Calculated properties

Al2SiO5 (Cmcm); optB88-vdW (remark: doubtful: it includes the strain energy of another functional's geometry); ΔE (vs. P1̄ phase): 94.62 meV/atom
Ca₄Te₃Se (Pm3̄m); SevenNet-0 (machine-learned potential); polycrystalline P-wave velocity: 4.194 km/s; aggregate shear-wave velocity V_S: 2.308 km/s; θ_D from elastic constants: 242.7 K
FeCoNi (Imm2), +3% equibiaxial strain in (001); GGA-PBE; longest Fe bond length in the first coordination shell: 2.565 Å; lattice strain perpendicular to the (001) planes: -1.832 %
RhCuAl₄ (Cmmm), pressure: 15 GPa; r²SCAN; DOS within ~0.2 eV of E_F: 0.346 states/eV per atom
BaMgSe₂ (R3̄m); GGA-PBEsol; minimum optical phonon frequency ω_min at the Γ point (imaginary modes negative): 94.51 cm-1
RuCoIrSi6 (Imm2); SevenNet-l3i5 (machine-learned potential) (remark: doubtful: it relaxed to a cell whose proportions differ from the given one's by over 8%); ΔE_f: -0.50 eV atom⁻¹
InZnSiN₃ (Cc), +1.2% equibiaxial strain in (001); GW (G₀W₀@PBE); calculated smallest valence-to-conduction band gap at the same k-point: 2.905 eV
VWO₄ (Pc); SevenNet-l3i5 (machine-learned potential); volume: 10.8 A^3/atom
MoN (P63/mmc); GGA-PBEsol; DOS within ~0.2 eV of E_F: 0.380 states/eV per atom; ΔE (vs. P63mc phase): 10.44 meV/atom
Hf₂Si₂SO₇ (Cm); GGA-PBE; volume: 12.6 A^3/atom
Li₂TaNbO₆ (C2/m); GGA-PBE; hole conductivity effective mass (directional harmonic mean): 1.628 mₑ; total energy with respect to the C2-ordered phase: -0.744 meV/atom
SnZrSe₂Te₂, two-dimensional crystal, in-plane ε_xx = ε_yy = +2.4%; MS2 (remark: doubtful); DOS within ~0.2 eV of E_F: 0.186 states/eV per atom